{"formula": "trigonal Na₁₄Mn₂O₉", "sg": "P3̄", "case": "P replacing O (site 3 of 3), 1 out of 9", "xc": "r²SCAN", "remark": "doubtful: it includes the strain energy of another functional's geometry", "substitutional energy [eV]": 4.63}
{"formula": "K4IrO4", "sg": "I4/m", "case": "(100) surface, 11.7 Å film", "xc": "PW91", "remark": "doubtful: it includes the strain energy of another functional's geometry", "surface energy γ [J/m²]": 0.55}